Simulation summary

m-ZrO2 (001) slab in vacuum (P21/c, 6 cation layers), with 2 adsorbed HCl per face in a 27 Å² surface unit cell / one-shot HSE06 on r2SCAN+rVV10 orbitals and geometries (remark: not checked against measurements) / surface energy per unit area (mean of both faces, relative to the crystal and free HCl at 0 K) -0.1 J/m^2 / energy with respect to the bulk monoclinic (P21/c) phase and isolated HCl at 0 K -23.8 meV per cation / integral adsorption energy per HCl, starting from the uncovered film (negative for exothermic uptake) -1.308 eV
m-Hf0.5Zr0.5O2 (001) slab in vacuum (P21/c, 7 cation layers), layered order with Hf and Zr each on every other plane, no surface passivation / r2SCAN on r2SCAN+rVV10 geometries (remark: not checked against measurements) / surface energy per unit area (mean of both faces) 1.7 J/m^2 / E − E(bulk monoclinic P21/c) 397.1 meV per cation / energy of the uncleaved crystal above the bulk monoclinic phase (space group P21/c) 0.3 meV per cation / magnitude of the vacuum-level offset between the two faces 0.11 eV
m-HfO2 (100) slab in vacuum (P21/c, 6 cation layers), with 3 adsorbed H2O per face in a 27 Å² surface unit cell / LDA on r2SCAN+rVV10 geometries (remark: the same calculation in r2SCAN+rVV10 missed its lab check) / surface energy per unit area (mean of both faces, relative to the crystal and free H2O at 0 K) -1.0 J/m^2 / integral adsorption energy per H2O, starting from the uncovered film (negative for exothermic uptake) -1.694 eV
unsupported ultrathin film of rutile-phase TiO2 (P42/mnm) consisting of 10 cation planes parallel to (001), 2×2 lateral supercell (A = 84 Å²), top and bottom surfaces each carrying 4 H2O / LDA on r2SCAN+rVV10 geometries (remark: the same calculation in r2SCAN+rVV10 missed its lab check) / surface energy per unit area (mean of both faces, relative to the crystal and free H2O at 0 K) 0.2 J/m^2 / integral adsorption energy per H2O, starting from the uncovered film (negative for exothermic uptake) -1.777 eV